The open [11-2] step on the (111) surface of Ni (Fm-3m, no. 225) (non-reconstructed (132) vicinal slab, 1 ML step height, 4.9 Å terrace width) was studied in PBEsol (remark: such dipoles came out smaller than the few measured ones), where its step dipole moment per repeat unit (positive when it reduces the work function) equals 0.295 D. Within r2SCAN+rVV10, a Cl atom (bonded to Al, and to Zr of the surface) of intact adsorbed AlCl3 on hydroxylated m-ZrO2(-111) at a bridging OH coverage of 4.5 nm⁻² (θ = 0.75 nm⁻²) (remark: a bond of the surface opens) is found to have a bonded Cl–Al distance of 2.25 Å, a Cl–Zr bond length to the surface of 2.70 Å and a height relative to the topmost heavy atom of the surface before adsorption of 1.1 Å. Within r2SCAN molecular dynamics, the recoil ejection of SiH3 from the surface of H-terminated Si(110) with an additional 3.2 H per nm² (4.1 eV center-of-mass recoil of SiH3 along the outward normal, with its Si atom 0.91 Å below the highest atom and 1 Si-Si bond to the substrate, cell area 1.25 nm², T = 0 K, one trajectory) is found to have a PE gain (t = 11.77 fs) of 0.68 eV, a PE gain (t = 22.05 fs) of 1.38 eV, a PE gain (t = 37.46 fs) of 2.18 eV, a PE gain (t = 55.54 fs) of 2.90 eV and a PE gain (t = 79.74 fs) of 3.33 eV. A gain peak (mostly the scissor of BH2 bonded to Ge) in the infrared difference spectrum (after less before, reacting groups only, field normal to the surface, 20 cm-1 line width) of the step BH3(g) → BH2* + H* (at two bonded surface atoms (bare Ge and bare Ge)) on otherwise hydrogen-terminated Ge(110) surface (1.4 nm² surface cell) was studied in r2SCAN+rVV10 (remark: the product may have lower forms), where its harmonic frequency equals 1117 cm⁻¹.